Computed values

Formula	Case	Theory	Remark	Electric quadrupole coupling constant C_Q of the O-17 nucleus [MHz]
glassy InGaZnO4	O atom (bonded to 2 In and 2 Zn; 2.70 Å from the defect) at an O vacancy (charge 0; the missing O was bonded to 3 In and 1 Zn; nearest metals Zn at 1.6 Å, In at 1.6 Å, In at 2.3 Å, In at 2.5 Å and Ga at 3.6 Å)	LAK on r²SCAN geometries	such values missed their lab check; a learned potential made the glass; the sign means little, as η is near 1	2.55